DFT results

At the r2SCAN meta-GGA level, brittle cleavage along a (111) sheet of Te solutes occupying Si lattice sites in Si (space group Fd$\bar{3}$m, no. 227) (Te areal density 1.95 nm⁻², i.e. 1 per 4 in-plane primitive cells, uncharged cell, interlayer spacing 2.36 Å at the cut) (remark: on a k-mesh that may miss the band edges) shows a calculated band-gap energy at an unrelaxed cleavage opening of 0.25 Å of 0.00 eV, a calculated band-gap energy at an unrelaxed cleavage opening of 0.45 Å of 0.00 eV, a calculated band-gap energy at an unrelaxed cleavage opening of 0.65 Å of 0.00 eV, a calculated band-gap energy at an unrelaxed cleavage opening of 0.9 Å of 0.00 eV, a calculated band-gap energy at an unrelaxed cleavage opening of 1.4 Å of 0.00 eV and a calculated band-gap energy at an unrelaxed cleavage opening of 2.2 Å of 0.00 eV.